an isolated pair of neutral Ar and Zr atoms, lowest electronic state found; scalar-relativistic r²SCAN; energy gap between the two lowest electronic configurations found at 1.3 Å 0.50 eV; energy gap between the two lowest electronic configurations found at 1.4 Å 0.30 eV; energy gap between the two lowest electronic configurations found at 1.5 Å 0.13 eV; energy gap between the two lowest electronic configurations found at 1.6 Å 0.03 eV; energy gap between the two lowest electronic configurations found at 1.8 Å 0.12 eV; energy gap between the two lowest electronic configurations found at 2 Å 0.06 eV
an isolated pair of neutral He and Sr atoms, lowest electronic state found; scalar-relativistic r²SCAN; energy gap between the two lowest electronic configurations found at 0.07 Å 0.13 eV; energy gap between the two lowest electronic configurations found at 0.1 Å 0.03 eV; energy gap between the two lowest electronic configurations found at 0.125 Å 0.32 eV; energy gap between the two lowest electronic configurations found at 0.15 Å 0.43 eV; energy gap between the two lowest electronic configurations found at 0.2 Å 0.32 eV; energy gap between the two lowest electronic configurations found at 0.25 Å 0.15 eV
free pair of neutral gallium and silver atoms, best candidate found for the electronic ground state; scalar-relativistic r²SCAN; energy gap between the two lowest electronic configurations found at 0.45 Å 0.70 eV; energy gap between the two lowest electronic configurations found at 0.6 Å 1 eV; energy gap between the two lowest electronic configurations found at 0.9 Å 0.84 eV; energy gap between the two lowest electronic configurations found at 1 Å 0.83 eV; energy gap between the two lowest electronic configurations found at 1.1 Å 0.12 eV; energy gap between the two lowest electronic configurations found at 1.2 Å 0.58 eV
free pair of neutral nickel and rhodium atoms, best candidate found for the electronic ground state; scalar-relativistic r²SCAN; energy gap between the two lowest electronic configurations found at 1.6 Å 0.35 eV; energy gap between the two lowest electronic configurations found at 1.8 Å 0.27 eV; energy gap between the two lowest electronic configurations found at 2 Å 0.02 eV
free pair of neutral rubidium and silver atoms, best candidate found for the electronic ground state; scalar-relativistic r²SCAN; energy gap between the two lowest electronic configurations found at 0.3 Å 0.37 eV; energy gap between the two lowest electronic configurations found at 0.35 Å 0.53 eV; energy gap between the two lowest electronic configurations found at 0.45 Å 0.07 eV; energy gap between the two lowest electronic configurations found at 0.5 Å 0.15 eV; energy gap between the two lowest electronic configurations found at 0.6 Å 0.21 eV; energy gap between the two lowest electronic configurations found at 0.7 Å 0.18 eV
free pair of neutral magnesium and rubidium atoms, best candidate found for the electronic ground state; scalar-relativistic r²SCAN; energy gap between the two lowest electronic configurations found at 2.2 Å 0.29 eV; energy gap between the two lowest electronic configurations found at 2.4 Å 0.18 eV; energy gap between the two lowest electronic configurations found at 2.6 Å 0.04 eV; energy gap between the two lowest electronic configurations found at 2.8 Å 0.11 eV; energy gap between the two lowest electronic configurations found at 3 Å 0.25 eV; energy gap between the two lowest electronic configurations found at 3.25 Å 0.42 eV
an isolated pair of neutral Zr and Nb atoms, lowest electronic state found; scalar-relativistic r²SCAN; energy gap between the two lowest electronic configurations found at 0.35 Å 0.59 eV; energy gap between the two lowest electronic configurations found at 1 Å 0.19 eV; energy gap between the two lowest electronic configurations found at 1.1 Å 0.79 eV; energy gap between the two lowest electronic configurations found at 1.2 Å 0.26 eV; energy gap between the two lowest electronic configurations found at 1.3 Å 0.95 eV; energy gap between the two lowest electronic configurations found at 1.6 Å 0.46 eV
free pair of neutral lithium and lead atoms, best candidate found for the electronic ground state; scalar-relativistic r²SCAN; energy gap between the two lowest electronic configurations found at 1.3 Å 0.20 eV; energy gap between the two lowest electronic configurations found at 1.5 Å 0.26 eV; energy gap between the two lowest electronic configurations found at 1.6 Å 0.54 eV; energy gap between the two lowest electronic configurations found at 2.2 Å 0.96 eV
free pair of neutral antimony and tungsten atoms, best candidate found for the electronic ground state; scalar-relativistic r²SCAN; energy gap between the two lowest electronic configurations found at 1.8 Å 0.37 eV; energy gap between the two lowest electronic configurations found at 2 Å 0.94 eV
free pair of neutral xenon and rhenium atoms, best candidate found for the electronic ground state; scalar-relativistic r²SCAN; energy gap between the two lowest electronic configurations found at 1.5 Å 0.65 eV; energy gap between the two lowest electronic configurations found at 1.6 Å 0.53 eV; energy gap between the two lowest electronic configurations found at 1.8 Å 0.30 eV; energy gap between the two lowest electronic configurations found at 2 Å 0.03 eV; energy gap between the two lowest electronic configurations found at 2.2 Å 0.34 eV; energy gap between the two lowest electronic configurations found at 2.4 Å 0.57 eV
an isolated pair of neutral Be and Y atoms, lowest electronic state found; scalar-relativistic r²SCAN; energy gap between the two lowest electronic configurations found at 0.35 Å 0.77 eV; energy gap between the two lowest electronic configurations found at 0.6 Å 0.73 eV; energy gap between the two lowest electronic configurations found at 0.7 Å 0.02 eV; energy gap between the two lowest electronic configurations found at 0.8 Å 0.37 eV; energy gap between the two lowest electronic configurations found at 0.9 Å 0.46 eV; energy gap between the two lowest electronic configurations found at 1 Å 0.42 eV
an isolated pair of neutral Rb and Te atoms, lowest electronic state found; scalar-relativistic r²SCAN; energy gap between the two lowest electronic configurations found at 0.3 Å 0.48 eV; energy gap between the two lowest electronic configurations found at 0.35 Å 0.51 eV; energy gap between the two lowest electronic configurations found at 0.4 Å 0.19 eV; energy gap between the two lowest electronic configurations found at 0.5 Å 0.03 eV; energy gap between the two lowest electronic configurations found at 0.6 Å 0.53 eV; energy gap between the two lowest electronic configurations found at 0.7 Å 0.44 eV